{"formula": "RbIn3I4", "sg": "Cmmm", "xc": "AM05", "formation enthalpy [eV/atom]": -0.9}
{"formula": "Hf3ZrS5Se3", "sg": "P3m1", "xc": "r2SCAN+D3(BJ)", "hole eff. mass (directional harmonic avg.) [m_0]": 0.277}